Simulation summary

Within transition-state theory on rev-vdW-DF2//r2SCAN+rVV10, the etch step (*O)2SiF2 + HCl(g) → (*O)SiClF2 + *OH (HCl breaking the Si-O back bond; once the site has reacted with 1 HF) on amorphous SiO2 with 4.1 F per nm² (at the Si that starts bonded to F at 1.56, F at 1.57, O at 1.60 and O at 1.60 Å, whose 1.60 Å bond breaks, 1.45 nm² cell) (remark: r2SCAN+rVV10 missed its lab check on barriers; one patch of a glass that a learned potential made; one site of one small amorphous model; the surface is metastable, as it has a lower form) is found to have a common logarithm of the rate in s⁻¹ per empty site for crossing the barrier from the gas at 1 Torr and 25 °C of -15.6, a common logarithm of the rate in s⁻¹ per empty site for crossing the barrier from the gas at 1 Torr and 250 °C of -8.0, a common logarithm of the rate in s⁻¹ per empty site for crossing the barrier from the gas at 1 Torr and 600 °C of -3.9, a base-10 logarithm of the first-order rate constant in s⁻¹ for reaction of the adsorbed reactant at 25 °C of -9.9 and a base-10 logarithm of the first-order rate constant in s⁻¹ for reaction of the adsorbed reactant at 250 °C of -1.1.

The etch step Br2(g) → Br (on a further H) + Br (on the site's own Ge and its neighbour Ge), with the surface's Ge-Ge (the named bond) and Ge-H parted, which frees HBr (the first reaction of Br2 near the Ge-Ge dimer bond of (*Ge)2(*GeH)GeBr) on Ge(100)-2×1 with the dangling bond of every dimer atom saturated by one H (1.28 nm² surface cell) was studied in transition-state theory on rev-vdW-DF2//r2SCAN+rVV10 (remark: r2SCAN+rVV10 missed its lab check on barriers; another bond may react more easily), where its common logarithm of the rate in s⁻¹ per empty site for crossing the barrier from the gas at 1 Torr and 250 °C equals 4.1, its common logarithm of the rate in s⁻¹ per empty site for crossing the barrier from the gas at 1 Torr and 600 °C equals 3.5, its base-10 logarithm of the first-order rate constant in s⁻¹ for reaction of the adsorbed reactant at 25 °C equals 8.4, its base-10 logarithm of the first-order rate constant in s⁻¹ for reaction of the adsorbed reactant at 250 °C equals 10.1 and its base-10 logarithm of the first-order rate constant in s⁻¹ for reaction of the adsorbed reactant at 600 °C equals 11.1.